gadolinium manganite (GdMnO3) [Pnma], (001)-oriented surface, 10.6 Å thick film | HSE06 hybrid DFT (remark: not the ground state) | ionization potential (IP): 4.48 eV
Sn4Ge3 [P1], neutral interstitial Li atom, supercell of 28 atoms, under germanium-rich conditions | r²SCAN+D3(BJ) | formation energy E_f: -0.34 eV
Nb8Pd [I4/mmm] | BEEF-vdW | average volume per atom: 17.9 Å3/atom
half-Heusler ScNiSb [F-43m] | r2SCAN meta-GGA | formation energy per atom: -0.99 eV per atom
D022 niobium trialuminide, substitutional Ag on the Al site (site 1 of 2), 1 out of 27 | GGA-PBEsol | mean density of states in a window of roughly ±0.4 eV centred on EF: 0.275 states/eV per atom
Cd2SiO4 [Fddd], (001) surface, 5.9 Å film | MS-B86bl | ionization potential (IP): 6.55 eV
V11Ru [C2/m], Mn substituting for V (site 1 of 5), 1 in 22 | GGA-PBEsol | lattice constant a: 7.210 angstrom | lattice constant b: 12.49 angstrom | lattice constant c: 4.170 angstrom | ⟨dNN⟩ (dopant site, 8-fold coordination): 2.514 angstrom | relative change in volume per atom: -1.050 %
MgLaIrGe2 [I-4m2] | rev-vdW-DF2 | mean density of states in a window of roughly ±0.2 eV centred on EF: 0.479 states/eV per atom